First-principles data

We ran PET-MAD-S 1.6+D3(BJ) (machine-learned potential) on NaClF6 [R-3, No. 148] and found that its atomic volume is 12 Å^3/atom.
When InZnF6 [R-3, No. 148] (+1.2% axial strain in the [0001] direction) is calculated with DFT (PBEsol), the near-Fermi-level density of states (DOS, window half-width ≈ 0.2 eV) is 1.073 states/eV per atom, the E_strain is 0.457 meV per atom and the uniaxial stress (tension positive) is 0.457 GPa.
When Bi2AsSeCl [I-4m2, No. 119] is calculated with DFT (r2SCAN), the formation energy from the elements is 0.0 eV/atom.
We ran GFN1-xTB (tight binding) on 15R-SiC [R3m] (-0.8% uniaxial strain along [1-100]) (remark: doubtful) and found that its average electron effective mass is 0.55 m0. In experiments on unstrained SiC (15R, R3m), the electron mass is 1 m_e.
We ran PET-OMAD-S (machine-learned potential) on Ta2TiZrN4 [Pmm2, No. 25] (biaxially strained by -1% in the (001) plane) and found that its atomic volume is 10 Å^3/atom.
We ran TM on V4O9 [Pnma, No. 62] (remark: doubtful: the average over energy may be far from the value at the Fermi level itself, and can even change the other way) and found that its near-Fermi-level density of states (DOS, window half-width ≈ 0.4 eV) is 0.203 states/eV per atom.
When Al2PtSr [P2_1/m, No. 11] is calculated with hybrid DFT (HSE06), the theoretical VBM–CBM gap is 0.0 eV.
We ran rev-vdW-DF2 on P3AsS6 [P21/m] and found that its hole effective mass (harmonic mean over directions) is 0.465 m0.